* hydrogen adatom on iodine-precovered iridium (111) (5.8 × 10¹⁴ I atoms/cm²), slab area 1.03 × 10⁻¹⁴ cm² per cell: rev-vdW-DF2 shortest bond from adsorbate H to surface Ir 1.60 Å